{"compound": "Hf0.367Zr0.633S3", "space_group": "P21/m", "system": "random alloy", "method": "r²SCAN+rVV10", "mean Hf–S NN distance [Å]": 2.62, "mean Zr–S NN distance [Å]": 2.64}